NaLi₃Se₂ (space group P4̄m2, no. 115) was studied in r2SCAN meta-GGA, where its cell volume per atom equals 20.0 Å^3/atom.
Within HSE06 hybrid DFT, YScSn (space group P4/nmm) is found to have a cell volume per atom of 26.4 Å^3/atom.
Within MS-B86bl, ZnZr6Sn (space group P-6m2) is found to have a cell volume per atom of 21.5 Å^3/atom.
GeSi₃ (space group R3m, no. 160) was studied in MS-PBEl, where its cell volume per atom equals 20.9 Å^3/atom.